Compound; Symmetry; Method; Result; experiment
zinc-blende BP; F4̄3m; revPBE; mean electron effective mass 0.31 electron masses; electron mass = 0.67 m_e (zincblende, 300 K)
Cu₂AlInTe₄; I4̄; PET-OMAD-S (machine-learned potential); formation energy -0.2 eV per atom; -